First-principles data

| Compound | Symmetry | Case | Functional | Result | measured |
|---|---|---|---|---|---|
| tetragonal perovskite lead titanate | - | - | WC | calculated energy gap 1.50 eV | - |
| wurtzite magnesium telluride | - | - | MACE-MPA-0 (machine-learned potential) | minimum optical phonon frequency ω_min at the Γ point (imaginary modes negative) 36.45 cm⁻¹ | - |
| MnS | I-4m2 | -2% biaxial strain in the (001) plane | r²SCAN+rVV10 | maximum atom-resolved spin moment 4.226 Bohr magnetons | unstrained MnS (α, Fm-3m): ordered moment = 5 μB (for Mn, low temperature, neutron diffraction) |
| Ag3Au2Bi2In5 | Cm | - | r²SCAN | calculated energy gap 0.00 eV | - |
| InAl3Sb2As2 | Amm2 | on the lattice of GaAl3Sb2As2 | r²SCAN+D3(BJ) | Debye temperature ΘD from the average sound velocity 301.7 K | - |
| N3NbTi2 | P-3m1 | -1.5% axial strain in the [0001] direction | BLYP | V/N 10.3 A^3/atom | - |
| gallium selenide | - | two-dimensional crystal, in-plane strain: +2.25%, biaxial | GGA-PBEsol | valence band maximum below the vacuum level 5.75 eV | - |
| Hf3MoN6Ti2 | Pm | ε_biax = -1.6% in the (010) plane | GGA-PBEsol | average DOS within approximately ±0.4 eV of the Fermi level 0.377 states/eV per atom; E(ε) − E(0) 9.663 meV/atom; mean in-plane normal stress in the tension-positive convention -9.393 GPa | - |